Simulation summary

r2SCAN run on a-InGaZnO₄ (cooling rate 3 K/ps), O atom (bonded to 2 Ga and 1 Zn; 3.37 Å from the defect) at an O vacancy (charge +2; the missing O was bonded to 1 Ga and 2 Zn; nearest metals Zn at 2.2 Å, Ga at 2.7 Å, Zn at 2.8 Å, Zn at 3.0 Å and Ga at 3.5 Å) (remark: not checked against measurements; a learned potential made the glass; includes a lasting rearrangement of the glass; without the cell's charged background, about 0.2 eV higher per unit of positive charge; with the core hole its sign may differ) finished: initial-state contribution to the O 1s binding energy shift from the average over O atoms in the defect-free film = -0.16 eV, initial-state O 1s core-level binding energy shift relative to the same atom in the defect-free structure = -0.29 eV
r2SCAN run on amorphous In-Ga-Zn oxide (In:Ga:Zn = 4:1:1), O atom (bonded to 1 In, 1 Ga and 1 Zn; 3.22 Å from the defect) at an O vacancy holding two H (charge 0; as two H on metals; the missing O was bonded to 3 In and 1 Zn; nearest metals In at 2.2 Å, Zn at 2.2 Å, In at 2.3 Å, In at 2.5 Å and Ga at 3.2 Å) (remark: not checked against measurements; a learned potential made the glass; with the core hole its sign may differ) finished: initial-state contribution to the O 1s binding energy shift from the average over O atoms in the defect-free film = 0.37 eV, initial-state O 1s core-level binding energy shift relative to the same atom in the defect-free structure = 0.07 eV
r2SCAN run on amorphous In-Ga-Zn oxide (In:Ga:Zn = 1:3:2), O atom (bonded to 2 Ga and 1 Zn; 3.84 Å from the defect) at an O vacancy (charge 0; the missing O was bonded to 1 In and 2 Ga; nearest metals Ga at 1.8 Å, In at 1.8 Å, Ga at 2.8 Å, Ga at 3.3 Å and Zn at 3.3 Å) (remark: not checked against measurements; a learned potential made the glass; with the core hole its sign may differ) finished: initial-state contribution to the O 1s binding energy shift from the average over O atoms in the defect-free film = -0.02 eV, initial-state O 1s core-level binding energy shift relative to the same atom in the defect-free structure = -0.47 eV
r2SCAN run on amorphous indium zinc oxide with an atomic In:Zn ratio of 5:1, O atom (bonded to 4 In; 3.42 Å from the defect) at an O vacancy holding two H (charge +2; as one H on metal and a hydroxyl; the missing O was bonded to 2 In and 1 Zn; nearest metals Zn at 1.8 Å, In at 2.2 Å, In at 2.5 Å, In at 3.4 Å and In at 3.4 Å) (remark: not checked against measurements; a learned potential made the glass; without the cell's charged background, about 0.2 eV higher per unit of positive charge; with the core hole its sign may differ) finished: initial-state contribution to the O 1s binding energy shift from the average over O atoms in the defect-free film = 0.03 eV, initial-state O 1s core-level binding energy shift relative to the same atom in the defect-free structure = 0.13 eV
r2SCAN run on amorphous indium gallium zinc oxide with an atomic ratio of In:Ga:Zn = 1:1:2, O atom (bonded to 4 Zn; 3.94 Å from the defect) at an O vacancy holding two H (charge +2; as one H on metal and a hydroxyl; the missing O was bonded to 2 In and 2 Zn; nearest metals Zn at 1.9 Å, In at 2.2 Å, In at 2.5 Å, Zn at 2.6 Å and Ga at 3.3 Å) (remark: not checked against measurements; a learned potential made the glass; without the cell's charged background, about 0.2 eV higher per unit of positive charge; with the core hole its sign may differ) finished: initial-state contribution to the O 1s binding energy shift from the average over O atoms in the defect-free film = 0.27 eV, initial-state O 1s core-level binding energy shift relative to the same atom in the defect-free structure = 0.00 eV
r2SCAN run on amorphous indium zinc oxide with an atomic In:Zn ratio of 2:1, O atom (bonded to 4 In; 2.59 Å from the defect) at an O vacancy (charge 0; the missing O was bonded to 3 In and 1 Zn; nearest metals In at 1.6 Å, Zn at 1.8 Å, In at 2.0 Å, In at 2.9 Å and In at 3.7 Å) (remark: not checked against measurements; a learned potential made the glass; includes a lasting rearrangement of the glass; with the core hole its sign may differ) finished: initial-state contribution to the O 1s binding energy shift from the average over O atoms in the defect-free film = -0.09 eV, initial-state O 1s core-level binding energy shift relative to the same atom in the defect-free structure = 0.19 eV
r2SCAN run on amorphous indium gallium zinc oxide with an atomic ratio of In:Ga:Zn = 1:3:6, O atom (bonded to 1 In and 2 Ga; 3.85 Å from the defect) at an O vacancy (charge +2; the missing O was bonded to 1 Ga and 3 Zn; nearest metals Zn at 2.2 Å, Ga at 2.3 Å, Zn at 2.5 Å, Zn at 2.6 Å and Ga at 3.1 Å) (remark: not checked against measurements; a learned potential made the glass; includes a lasting rearrangement of the glass; without the cell's charged background, about 0.2 eV higher per unit of positive charge; with the core hole its sign may differ) finished: initial-state contribution to the O 1s binding energy shift from the average over O atoms in the defect-free film = 0.42 eV, initial-state O 1s core-level binding energy shift relative to the same atom in the defect-free structure = 0.21 eV
r2SCAN run on amorphous gallium zinc oxide with an atomic Ga:Zn ratio of 2:1, O atom (bonded to 3 Ga; 3.35 Å from the defect) at an O vacancy (charge +2; the missing O was bonded to 2 Ga and 1 Zn; nearest metals Zn at 2.4 Å, Ga at 2.5 Å, Ga at 2.8 Å, Ga at 2.9 Å and Zn at 3.3 Å) (remark: not checked against measurements; a learned potential made the glass; without the cell's charged background, about 0.2 eV higher per unit of positive charge; with the core hole its sign may differ) finished: initial-state contribution to the O 1s binding energy shift from the average over O atoms in the defect-free film = 0.05 eV, initial-state O 1s core-level binding energy shift relative to the same atom in the defect-free structure = 0.10 eV
r2SCAN run on amorphous gallium zinc oxide with an atomic Ga:Zn ratio of 5:1, O atom (bonded to 3 Ga; 2.66 Å from the defect) at an O vacancy with one H 2.4 Å away (charge -1; as H on metal; the missing O was bonded to 3 Ga; the metals nearest to the vacant site are Ga at 1.5 Å, Ga at 1.7 Å, Ga at 2.1 Å, Ga at 3.1 Å and Zn at 3.4 Å) (remark: not checked against measurements; a learned potential made the glass; metals trap two of the electrons; without the cell's charged background, about 0.2 eV higher per unit of positive charge; with the core hole its sign may differ) finished: initial-state contribution to the O 1s binding energy shift from the average over O atoms in the defect-free film = 0.39 eV, initial-state O 1s core-level binding energy shift relative to the same atom in the defect-free structure = 0.17 eV
r2SCAN run on amorphous gallium zinc oxide with an atomic Ga:Zn ratio of 1:1, O atom (bonded to 1 Ga and 2 Zn; 3.18 Å from the defect) at interstitial H (charge -1; as a hydroxyl; nearest metals Zn at 2.4 Å, Zn at 2.4 Å, Zn at 2.6 Å, Zn at 2.7 Å and Zn at 3.2 Å) (remark: not checked against measurements; a learned potential made the glass; metals trap two of the electrons; includes a lasting rearrangement of the glass; without the cell's charged background, about 0.2 eV higher per unit of positive charge; with the core hole its sign may differ) finished: initial-state contribution to the O 1s binding energy shift from the average over O atoms in the defect-free film = -0.31 eV, initial-state O 1s core-level binding energy shift relative to the same atom in the defect-free structure = 0.02 eV
r2SCAN run on amorphous indium gallium zinc oxide with an atomic ratio of In:Ga:Zn = 5:1:3, O atom (bonded to 3 In and 1 Ga; to 2 In and 1 Ga without the defect; 2.84 Å from the defect) at interstitial H (charge -1; as H on metal; nearest metals Zn at 1.7 Å, In at 1.9 Å, In at 2.7 Å, In at 3.3 Å and Ga at 3.3 Å) (remark: not checked against measurements; a learned potential made the glass; usually not the lowest form at this charge; without the cell's charged background, about 0.2 eV higher per unit of positive charge; with the core hole its sign may differ) finished: initial-state contribution to the O 1s binding energy shift from the average over O atoms in the defect-free film = 0.01 eV, initial-state O 1s core-level binding energy shift relative to the same atom in the defect-free structure = -0.17 eV
r2SCAN run on amorphous indium zinc oxide with an atomic In:Zn ratio of 1:5, O atom (bonded to 1 In and 3 Zn; 2.77 Å from the defect) at interstitial H (charge -1; as H on metal; nearest metals Zn at 1.6 Å, Zn at 1.7 Å, Zn at 2.4 Å, Zn at 2.5 Å and In at 3.1 Å) (remark: not checked against measurements; a learned potential made the glass; usually not the lowest form at this charge; without the cell's charged background, about 0.2 eV higher per unit of positive charge; with the core hole its sign may differ) finished: initial-state contribution to the O 1s binding energy shift from the average over O atoms in the defect-free film = -0.32 eV, initial-state O 1s core-level binding energy shift relative to the same atom in the defect-free structure = 0.10 eV
r2SCAN run on amorphous indium gallium zinc oxide with an atomic ratio of In:Ga:Zn = 3:2:1, O atom (bonded to 2 In, 1 Ga and 1 Zn; 3.97 Å from the defect) at an O vacancy holding two H (charge +2; as one H on metal and a hydroxyl; the missing O was bonded to 2 In and 1 Ga; nearest metals In at 2.0 Å, In at 2.1 Å, Ga at 2.8 Å, Ga at 3.0 Å and Ga at 3.4 Å) (remark: not checked against measurements; a learned potential made the glass; without the cell's charged background, about 0.2 eV higher per unit of positive charge; with the core hole its sign may differ) finished: initial-state contribution to the O 1s binding energy shift from the average over O atoms in the defect-free film = 0.29 eV, initial-state O 1s core-level binding energy shift relative to the same atom in the defect-free structure = -0.03 eV
r2SCAN run on amorphous In-Ga oxide (In:Ga = 2:1), O atom (bonded to 2 In and 1 Ga; 3.80 Å from the defect) at interstitial H (charge -1; as H on metal; nearest metals In at 1.8 Å, In at 2.0 Å, Ga at 2.7 Å, In at 3.5 Å and In at 3.6 Å) (remark: not checked against measurements; a learned potential made the glass; usually not the lowest form at this charge; includes a lasting rearrangement of the glass; without the cell's charged background, about 0.2 eV higher per unit of positive charge; with the core hole its sign may differ) finished: initial-state contribution to the O 1s binding energy shift from the average over O atoms in the defect-free film = -0.31 eV, initial-state O 1s core-level binding energy shift relative to the same atom in the defect-free structure = 0.07 eV
r2SCAN run on amorphous indium gallium zinc oxide with an atomic ratio of In:Ga:Zn = 1:2:1, O atom (bonded to 1 In, 1 Ga and 1 Zn; 2.92 Å from the defect) at an O vacancy holding two H (charge +2; as one H on metal and a hydroxyl; the missing O was bonded to 2 Ga and 1 Zn; nearest metals Ga at 1.7 Å, Zn at 2.1 Å, Ga at 2.9 Å, Ga at 3.1 Å and Zn at 3.3 Å) (remark: not checked against measurements; a learned potential made the glass; includes a lasting rearrangement of the glass; without the cell's charged background, about 0.2 eV higher per unit of positive charge; with the core hole its sign may differ) finished: initial-state contribution to the O 1s binding energy shift from the average over O atoms in the defect-free film = 0.29 eV, initial-state O 1s core-level binding energy shift relative to the same atom in the defect-free structure = -0.07 eV
r2SCAN run on amorphous In-Zn oxide (In:Zn = 1:2), O atom (bonded to 1 In and 3 Zn; 3.76 Å from the defect) (the higher in shift of 2 such) at an O vacancy (charge 0; the missing O was bonded to 1 In and 3 Zn; nearest metals Zn at 1.7 Å, In at 2.4 Å, Zn at 2.4 Å, Zn at 2.7 Å and Zn at 3.0 Å) (remark: not checked against measurements; a learned potential made the glass; with the core hole its sign may differ) finished: initial-state contribution to the O 1s binding energy shift from the average over O atoms in the defect-free film = 0.49 eV, initial-state O 1s core-level binding energy shift relative to the same atom in the defect-free structure = 0.20 eV
r2SCAN run on amorphous indium gallium oxide with an atomic In:Ga ratio of 1:5, O atom (bonded to 1 In and 2 Ga; 3.99 Å from the defect) at interstitial H (charge -1; as a hydroxyl; nearest metals Ga at 2.6 Å, Ga at 2.7 Å, Ga at 2.8 Å, Ga at 2.9 Å and Ga at 3.0 Å) (remark: not checked against measurements; a learned potential made the glass; metals trap two of the electrons, and in HSE06 such forms are almost never as stable as charge +1; includes a lasting rearrangement of the glass; without the cell's charged background, about 0.2 eV higher per unit of positive charge; with the core hole its sign may differ) finished: initial-state contribution to the O 1s binding energy shift from the average over O atoms in the defect-free film = -0.05 eV, initial-state O 1s core-level binding energy shift relative to the same atom in the defect-free structure = -0.13 eV
r2SCAN run on amorphous In-Ga oxide (In:Ga = 3:1), O atom (bonded to 2 In and 1 Ga; 3.19 Å from the defect) at an O vacancy holding two H (charge 0; as two H on metals; the missing O was bonded to 2 In and 2 Ga; nearest metals Ga at 1.8 Å, In at 2.3 Å, Ga at 2.5 Å, In at 2.6 Å and Ga at 3.5 Å) (remark: not checked against measurements; a learned potential made the glass; with the core hole its sign may differ) finished: initial-state contribution to the O 1s binding energy shift from the average over O atoms in the defect-free film = -0.05 eV, initial-state O 1s core-level binding energy shift relative to the same atom in the defect-free structure = 0.08 eV
r2SCAN run on amorphous In-Ga-Zn oxide (In:Ga:Zn = 2:1:3), O atom (bonded to 1 Ga and 3 Zn; 3.13 Å from the defect) at an O vacancy holding two H (charge +2; as one H on metal and a hydroxyl; the missing O was bonded to 3 In and 1 Zn; nearest metals In at 2.1 Å, In at 2.1 Å, Zn at 2.5 Å, In at 2.6 Å and Zn at 3.2 Å) (remark: not checked against measurements; a learned potential made the glass; without the cell's charged background, about 0.2 eV higher per unit of positive charge; with the core hole its sign may differ) finished: initial-state contribution to the O 1s binding energy shift from the average over O atoms in the defect-free film = 0.26 eV, initial-state O 1s core-level binding energy shift relative to the same atom in the defect-free structure = 0.12 eV
r2SCAN run on amorphous indium gallium zinc oxide with an atomic ratio of In:Ga:Zn = 1:4:1, O atom (neighbours Ga at 1.85 Å (which has 4 O), Ga at 1.91 Å (4 O), Ga at 2.05 Å (4 O); 2.38 Å from the defect) at an O vacancy holding two H (charge 0; as two H on metals; the missing O was bonded to 3 Ga and 1 Zn; nearest metals Ga at 1.7 Å, Ga at 2.0 Å, Ga at 2.4 Å, Zn at 2.7 Å and Ga at 3.5 Å) (remark: not checked against measurements; a learned potential made the glass; with the core hole its sign may differ) finished: initial-state contribution to the O 1s binding energy shift from the average over O atoms in the defect-free film = 0.60 eV, initial-state O 1s core-level binding energy shift relative to the same atom in the defect-free structure = 0.74 eV
r2SCAN run on amorphous indium gallium oxide with an atomic In:Ga ratio of 1:1, O atom (neighbours Ga at 1.83 Å (which has 4 O), Ga at 1.92 Å (4 O), Ga at 1.96 Å (3 O); 3.3 Å from the defect) at an O vacancy (charge 0; the missing O was bonded to 3 In and 1 Ga; nearest metals Ga at 1.6 Å, In at 2.1 Å, In at 2.6 Å, In at 2.6 Å and Ga at 3.6 Å) (remark: not checked against measurements; a learned potential made the glass; with the core hole its sign may differ) finished: initial-state contribution to the O 1s binding energy shift from the average over O atoms in the defect-free film = 0.73 eV, initial-state O 1s core-level binding energy shift relative to the same atom in the defect-free structure = -0.35 eV
r2SCAN run on amorphous indium gallium zinc oxide with an atomic ratio of In:Ga:Zn = 2:3:1, O atom (neighbours Ga at 1.94 Å (which has 5 O), In at 2.12 Å (6 O), Ga at 2.14 Å (5 O), In at 2.25 Å (5 O); 3.74 Å from the defect) at an O vacancy holding one H (charge +1; as H on metal; the missing O was bonded to 1 In and 2 Ga; nearest metals Ga at 1.8 Å, In at 2.2 Å, Ga at 2.5 Å, Ga at 3.4 Å and Ga at 3.8 Å) (remark: not checked against measurements; a learned potential made the glass; without the cell's charged background, about 0.2 eV higher per unit of positive charge; with the core hole its sign may differ) finished: initial-state contribution to the O 1s binding energy shift from the average over O atoms in the defect-free film = -0.09 eV, initial-state O 1s core-level binding energy shift relative to the same atom in the defect-free structure = -0.54 eV
r2SCAN run on amorphous In-Ga-Zn oxide (In:Ga:Zn = 1:1:4), O atom (bonded to 1 In, 1 Ga and 1 Zn; 3.18 Å from the defect) at an O vacancy (charge 0; the missing O was bonded to 4 Zn; nearest metals Zn at 1.6 Å, Zn at 1.7 Å, Zn at 1.8 Å, Zn at 1.8 Å and Ga at 3.5 Å) (remark: not checked against measurements; a learned potential made the glass; with the core hole its sign may differ) finished: initial-state contribution to the O 1s binding energy shift from the average over O atoms in the defect-free film = -0.06 eV, initial-state O 1s core-level binding energy shift relative to the same atom in the defect-free structure = 0.06 eV
r2SCAN run on amorphous indium gallium zinc oxide with an atomic ratio of In:Ga:Zn = 3:1:1, O atom (bonded to 2 In, 1 Ga and 1 Zn; 3.81 Å from the defect) at interstitial H (charge -1; as a hydroxyl; nearest metals Ga at 2.4 Å, In at 2.5 Å, In at 2.6 Å, Ga at 2.9 Å and In at 3.1 Å) (remark: not checked against measurements; a learned potential made the glass; it may ionize in a larger cell; metals trap two of the electrons, and in HSE06 such forms are almost never as stable as charge +1; includes a lasting rearrangement of the glass; without the cell's charged background, about 0.2 eV higher per unit of positive charge; with the core hole its sign may differ) finished: initial-state contribution to the O 1s binding energy shift from the average over O atoms in the defect-free film = 0.11 eV, initial-state O 1s core-level binding energy shift relative to the same atom in the defect-free structure = 0.27 eV